Calculated properties

DFT-HSE06 gives Rb2AcYTeS3 [Pm, monoclinic] (remark: doubtful: it includes the strain energy of another functional's geometry) a mixing enthalpy with respect to P2/m Rb2AcYTe4 and P2/m Rb2AcYS4 of 18.53 meV/atom.